Simulation summary

compound; system; theory; mean Bader charge of Ho [e]; mean Bader charge of Hf [e]; mean Bader charge of O [e]
polar orthorhombic (Pca21) HfO2 with Ho on 6.25% of the cation sites and compensating vacancies on 1.56% of the O sites; stress-free, one quasi-random Hf30Ho2O63 cell; r²SCAN+rVV10; 2.19; 2.73; -1.37